Within PBEsol on HSE06 geometries, interstitial H (charge -1; 7.9 Å into the Si0.5Ge0.5 from the interface; nearest its centre are H at 0.0 Å, Si at 1.6 Å and Si at 2.4 Å) in a stack of SiO2 on Si0.5Ge0.5(001) strained to Si (remark: atoms' shifts narrowly missed their lab check; one small model of the interface; the alloy is an ordered stand-in) is found to have an initial-state Si 2p binding-energy shift caused by the defect (one atom 2.7 Å from the defect's centre) of -0.40 eV, an initial-state Si 2p binding-energy shift caused by the defect (one atom 2.8 Å from the defect's centre) of -0.22 eV, an initial-state Ge 2p binding-energy shift caused by the defect (one atom 2.9 Å from the defect's centre) of -0.24 eV, an initial-state Si 2p binding-energy shift caused by the defect (one atom 2.9 Å from the defect's centre) of -0.21 eV, an initial-state Ge 2p binding-energy shift caused by the defect (one atom 4.2 Å from the defect's centre) of -0.59 eV and an initial-state Ge 2p binding-energy shift caused by the defect (mean over 2 atoms 4.4 Å from the defect's centre) of -0.21 eV.